We ran HSE06 on the point defect In_{Pb} in rhombohedral MgPbF6 [No. 148] (on 1 of 4 sublattice sites) and found that its cell spin magnetic moment is 1 Bohr magnetons.
We ran HSE06 on tetragonal Sr2Pt4Zn3Al [No. 115] and found that its average DOS within approximately ±0.4 eV of the Fermi level is 0.270 states/eV per atom, its isotropic shear modulus μ (Hill approximation) is 30.35 GPa, its Hill Young's modulus EH is 82.39 GPa, its C11 is 138.3 GPa, its C12 is 58.17 GPa and its C13 is 84.33 GPa.
When a (110) film of ScAuAgGa (thickness of about 9 Å, with substitution of the outermost Ag by Li) is calculated with PBEsol (remark: doubtful: the average over energy may be far from the value at the Fermi level itself, and can even change the other way), the average DOS within approximately ±0.2 eV of the Fermi level is 0.505 states/eV per atom.
When triclinic ordered Sn0.25Si0.75STe [No. 1] is calculated with LDA (remark: doubtful: it includes the strain energy of another functional's geometry), the formation energy is -0.30 eV atom⁻¹.
We ran r2SCAN+SOC on TaVGe [Imma] and found that its average DOS within approximately ±0.4 eV of the Fermi level is 0.668 states/eV per atom.
We ran PBEsol on a (010) film of ScAu5 (thickness of about 8 Å, with substitution of the outermost Au by Ni) and found that its magnetization M is 0.04 μ_B/atom.
When monoclinic Mg2VI6 [No. 12] is calculated with r2SCAN+rVV10, the magnetization M is 0.33 μ_B/atom.
When orthorhombic Ir3Ni3GeSi5 [No. 25] is calculated with MACE-MPA-0 (machine-learned potential), the formation energy is -0.40 eV atom⁻¹.